Calculated properties

| Crystal | Method | Remark | log₁₀ reaction probability per collision (100 °C, singlet surface, high-pressure limit) | log₁₀ reaction probability per collision (200 °C, singlet surface, high-pressure limit) | log₁₀ reaction probability per collision (300 °C, singlet surface, high-pressure limit) | log₁₀ reaction probability per collision (400 °C, singlet surface, high-pressure limit) |
|---|---|---|---|---|---|---|
| O-atom transfer MoO$_{2}$Cl$_{2}$(g) + CO(g) → MoOCl$_{2}$(g) + CO$_{2}$(g) | transition-state theory with Eckart tunneling on ωB97M-V//ωB97X-D3(BJ) | this method missed its lab check on rates; needs a change of spin, so may be far slower | -23.1 | -19.1 | -16.5 | -14.7 |